Simulation summary

Compound	Symmetry	Case	Method	Remark	Result	lab value
La₄Pd₃Li	Pmm2, no. 25	on the lattice of La4Au3Li	r²SCAN	-	mean distance to the nearest neighbour 3.036 Å; mean distance from the Pd site to its 9 nearest neighbours 3.161 Å	-
Co3Pt2Fe3	R-3m	-	HSE	-	volume 13 Å³ per atom	-
Ru₃Mo₂C₂N₃	R3m, no. 160	at 16 GPa	r²SCAN	doubtful: the average over energy may be far from the value at the Fermi level itself, and can even change the other way	density of states within about 0.2 eV of the Fermi level 0.472 states/eV per atom	-
SrCaPb₂Te₄	Cmmm, no. 65	-	GGA-PBEsol	-	calculated band gap 1.0 eV	-
BaRuF₆	R-3m, no. 166	-	GGA-PBEsol	-	volume 14 Å³ per atom	-
Cu₂SrGeS₄	I-42m, no. 121	-	WC	doubtful: it includes the strain energy of another functional's geometry	formation energy -0.8 eV per atom	-
Mg₃BN₃	P4/mmm, no. 123	+1.5% uniaxial strain along [001], other dimensions held	r²SCAN	-	energy relative to the unstrained cell 1.962 meV/atom; uniaxial stress, positive in tension 4.185 GPa	-
Y₂Co₃RuGe₄	P-4m2, no. 115	-	r²SCAN	-	spin polarisation near the Fermi level 11.84 %; shear modulus (Hill average) 72.06 GPa; Young's modulus (Hill average) 183.6 GPa; elastic constant C11 227.6 GPa; elastic constant C12 79.56 GPa; elastic constant C13 96.47 GPa	-
Ni₄AgSn₂Sb	I4/mmm, no. 139	-	HSE	-	formation energy 0.1 eV per atom	-
KCrF₂Cl₂	P4/mmm, no. 123	on the lattice of KTiF2Cl2	PBEsol+DMFT	-	calculated band gap 2.7 eV	-
Mg8Pt4Pd2ZnAu	P2/m	-	r²SCAN	-	density 9.447 g/cm³; mean distance to the nearest neighbour 2.716 Å; lattice constant a 7.796 Å; lattice constant b 4.460 Å; lattice constant c 7.798 Å; β of the conventional cell 109.9 °	-
δ-VPO₅	-	+2% uniaxial strain along [001], other dimensions held	GGA-PBEsol	-	mean electron effective mass 2.47 electron masses	-
CsGaTe₂	Ama2, no. 40	+1.5% shear strain between [100] and [001]	HLE17	-	calculated band gap 1.9 eV	-
TiBi₂FeO₆	R-3, no. 148	+1.5% biaxial strain in the (0001) plane	PET-OMat-S (machine-learned potential)	-	energy relative to the unstrained cell 4.247 meV/atom; mean in-plane stress, positive in tension 3.408 GPa	-
C₁₄H₁₂N₂O₄	P-1, no. 2	at 1.5 GPa	rVV10	doubtful: two programs disagree under rVV10	mean electron effective mass 2.51 electron masses	-
MgVO3	Cmcm	-1% biaxial strain in the (010) plane	HSE	-	calculated band gap 3.9 eV	-
PbCd₂SeTe₂	Cm, no. 8	-	r2SCANh	-	calculated band gap 2.0 eV	-
SrGe₃Te₄	Pm, no. 6	on the lattice of BaGe3Te4	r²SCAN	-	onset of strong absorption (10 per μm) 1.384 eV; reflectance at 589 nm 42.53 %; refractive index at 589 nm 4.008; extinction coefficient at 589 nm 1.677; refractive index at 193 nm 1.075; extinction coefficient at 193 nm 1.871	-
YFe₂Ge₂	I4/mmm, no. 139	-	r²SCAN	-	formation energy -0.5 eV per atom	-
RbKBa2Sb2	P-6m2	-	GGA-PBEsol	-	shear modulus (Hill average) 14.98 GPa; Young's modulus (Hill average) 37.31 GPa; elastic constant C11 46.05 GPa; elastic constant C12 22.81 GPa; elastic constant C13 9.83 GPa	-
MgB₄	Pnma, no. 62	+3.6% biaxial strain in the (001) plane, other dimensions held	r²SCAN	doubtful: the gap is so narrow that the bands may be inverted	hole mass (harmonic mean over directions) 0.159 m_e	-
SbRhF₆	R-3, no. 148	-	GGA-PBEsol	-	volume 15 Å³ per atom	-
MoW₆	C2/m, no. 12	at 12 GPa	PET-MAD-S 1.6 (machine-learned potential)	-	volume 15 Å³ per atom	-
Fe4RhPd3	P4/mmm	-	PET-OMat-S (machine-learned potential)	without LO-TO splitting	highest zone-center phonon frequency 240 cm⁻¹	-
FeCo₄Pt	P6/mmm, no. 191	+1.5% shear strain between [0001] and [11-20]	HISS	-	net magnetic moment 1.9 μB per atom	-
Cu₆Hf₂TaAs₆	P-31m, no. 162	-	PET-MAD-S 1.6 (machine-learned potential)	without LO-TO splitting	highest zone-center phonon frequency 261 cm⁻¹	-
ordered Cd₀.₇₅Mg₀.₂₅Se	R3m, no. 160	-	r²SCAN	-	elastic Debye temperature 195.7 K	-
La₂BiSbO₄Te₂	Amm2, no. 38	-	GGA-PBEsol	-	elastic Debye temperature 260.3 K	-
NbW₂Mo₈	C2/m, no. 12	+2.4% biaxial strain in the (001) plane	r²SCAN	-	longest distance from Nb to its first shell of neighbours 2.827 Å; strain normal to the (001) plane -2.097 %	-
ZrNb3Co	R3m	-	r²SCAN	-	formation energy 0.1 eV per atom	-
MnPdPtO₆	P-31c, no. 163	no spin	SCAN+rVV10	-	volume 11 Å³ per atom	-
sphalerite-type CdSe	-	+0.8% biaxial strain in the (110) plane	SCAN	-	hole mass (harmonic mean over directions) 0.223 m_e; energy relative to the unstrained cell 0.735 meV/atom; mean in-plane stress, positive in tension 0.623 GPa	unstrained CdSe (P63mc): hole mass = 0.6 m_e